Simulation summary

According to r²SCAN ΔSCF on r²SCAN+rVV10 geometries, a surface Ru atom (bonded to 6 Al and 4 Ru, and to Br of the adsorbate; 0.1 Å above the adsorbate-free surface's top heavy atom) beside intact adsorbed HBr on bare RuAl(110) (coverage 1.00 per nm²) (remark: its lab check passed, but had no case like this; at best metastable, as a reacted form is lower) has a core-level Ru 3d5/2 binding-energy shift (relative to the substrate's own line) of 0.07 eV, an initial-state part of the Ru 3d5/2 shift (relative to the substrate's own line) of 0.18 eV and a final-state (screening) part of the Ru 3d5/2 shift (relative to the substrate's own line) of -0.11 eV.